{"formula": "(101) surface of α-cristobalite SiO2 with a single-silanol density of 4.9 nm⁻²", "case": "C atom (in C12H31AlN3; bonded to 3 H and C; 1.8 Å above the adsorbate-free surface's top heavy atom; one of 3 alike) of reacted Al(NEt2)3 (turned into C12H31AlN3 (with H from the slab, on O)), adsorbate coverage of 0.61 per nm²", "xc": "r2SCAN ΔSCF on r2SCAN+rVV10 geometries", "remark": "not checked against measurements; other products may be lower", "core-level C 1s binding-energy shift (relative to C bonded to 3 H and C in gaseous Al(NEt2)3) [eV]": 0.48, "initial-state part of the C 1s shift (relative to C bonded to 3 H and C in gaseous Al(NEt2)3) [eV]": 0.99, "final-state (screening) part of the C 1s shift (relative to C bonded to 3 H and C in gaseous Al(NEt2)3) [eV]": -0.51}